When Zr3GeP (space group Cm, #8) (ordered, space group Cm, 50% unlike pairs) is calculated with PET-OMAD-S (machine-learned potential), the ΔEf is -0.94 eV/atom.
We ran r2SCAN+SOC on Mg5Ag6Pb (space group Immm, #71) and found that its ΔEf is -0.14 eV/atom.